DFT results

| formula | space group | case | functional | remark | result |
|---|---|---|---|---|---|
| TaPd | P4/nmm | Pb substituting for Ta, 1 in 16 | r2SCAN+SOC | doubtful: it includes the strain energy of another functional's geometry | ΔE_sub 1.30 eV |
| Ge1 Hf1 O8 Si2 | Cmm2, No. 35 | - | DFT-r2SCAN | - | effective mass of electrons 0.48 mₑ |
| Co3 Mg2 Ru5 Zr6 | Pm, No. 6 | - | DFT-r2SCAN | - | theoretical density 8.196 g/cm^3; ⟨d_NN⟩ 2.716 Å; lattice parameter a 7.805 Å; b 4.508 Å; unit-cell parameter c 7.805 Å; interaxial angle β in the conventional cell 109.4 degrees |
| stannite Cu2HgGeS4 | I-42m, No. 121 | (100) surface, film thickness 8.2 Å | r2SCAN+SOC | doubtful: it includes the strain energy of another functional's geometry | surface energy 0.73 J m⁻² |
| In2 Rh2 Zn1 | P4/mbm, No. 127 | (100) surface, film thickness 9.8 Å | DFT-HSE06 | - | calculated band gap 0.00 eV |
| Cd2 Cs3 Rb1 Sn2 Te8 | P222, No. 16 | - | DFT-r2SCAN | - | effective mass of electrons 0.41 mₑ |
| Ag2 Al1 S4 Tl1 | I-4, No. 82 | In on the Al site (In_Al), 1-in-4 replacement | DFT-HSE06 | doubtful: it includes the strain energy of another functional's geometry | ΔE_sub 1.43 eV |
| NaInP | C2/m | Ge substituting for P, 1 in 12 | DFT-r2SCAN | - | ΔE_sub 1.26 eV |